Computed values

Calculations on Au3AgBr3I [Cm, no. 8] with DFT (PBEsol) yield a volume of 31.0 Å³/atom.
Calculations on ZnIn4N4S [R3m] (+2% biaxial strain in the (0001) plane) with r2SCAN+SOC yield a volume of 16.7 Å³/atom.
Calculations on ZnCaP [C2/m, no. 12] (+1% uniaxial deformation along [010]) with r2SCAN+rVV10 yield a volume of 20.9 Å³/atom.
With SCAN+rVV10, we obtain for Al2Se5 [I4/m, no. 87] a volume of 24.4 Å³/atom.